With PBEsol on HSE06 geometries, we obtain for nickel incorporated on the silicon sublattice in disilicon dinitride oxide [Cmc2_1] (charge 0, spin 2, about C1 symmetry, nucleus: Ni with 1 O at 1.77 Å and 3 N at 1.84 to 1.90 Å, part of the defect and with the most spin) (remark: not checked against measurements) a quadrupole coupling eQVzz/h of ⁶¹Ni of -29.4 MHz.

With DD-PBE0 on HSE06 geometries, we obtain for nickel incorporated on the lanthanum sublattice in A-lanthanum sesquioxide (charge +1, spin 2, about Cs symmetry, nucleus: Ni with 4 O at 1.86 to 1.93 Å, part of the defect and with the most spin) (remark: not checked against measurements; a lower, rearranged state exists) a quadrupole coupling eQVzz/h of ⁶¹Ni of -37.5 MHz.